Calculated properties

Fe2CoPd3Ni2 (space group Amm2) was studied in EAM (force field), where its mean atomic volume equals 13 Å^3/atom.